DFT results

aqueous [LaF4(OH)(H2O)2]²⁻ ion, capped trigonal prismatic, spin multiplicity 1
functional: ωB97M-V/SMD//B3LYP-D4 with 12 explicit outer waters
total charge on the outer waters from IAO population analysis: -0.64 e

amorphous InGaZnO_x (In/Ga/Zn molar ratio 2/1/3), O atom (bonded to 2 In and 1 Zn at 1.98 to 2.09 Å), no defects, quench #5
functional: LAK on r²SCAN geometries
remark: such values missed their lab check; a learned potential made the glass
¹⁷O quadrupole coupling constant (C_Q): 4.68 MHz

elementary step CHCHN* + * → C2H2* + N* on NiAl(100) with Al termination
functional: harmonic transition-state theory on rev-vdW-DF2
remark: this method missed its lab check on barriers; a much lower path may exist
200 °C forward rate constant, log10(k/s⁻¹): -4.8
300 °C forward rate constant, log10(k/s⁻¹): -1.7
400 °C forward rate constant, log10(k/s⁻¹): 0.6
log10 of the backward rate constant in site⁻¹ s⁻¹ at 300 °C and unit coverages: -4.8

(0001)-oriented hexagonal La2O3 with a hydroxylated surface carrying 10.0 OH sites per nm², O atom (bonded to H and C, and to La of the surface; donating an H bond to O) of intact adsorbed acetylacetone (enol), 0.83 nm⁻² coverage
functional: HSE06 ΔSCF on r²SCAN+rVV10 geometries
remark: not checked against measurements; one of several forms of this termination; the surface is metastable, as it has a lower form; at best metastable, as a reacted form is lower; a bond of the surface opens; a little less sure, as it converged slowly
O 1s core-level shift (CLS) vs. O bonded to H and C in gas-phase Hacac: -3.04 eV